Simulation summary

cubic perovskite TlMnCl3 (space group Pm-3m), transition: Néel / r2SCAN+U fit to orders / Curie-Weiss temperature from energy mapping: -188 K / magnon bandwidth from energy mapping: 16 meV / spin-wave velocity (total-energy mapping): 6.9 km s⁻¹; vs observed: Curie-Weiss temperature -231 K (powder, fit above 160 K)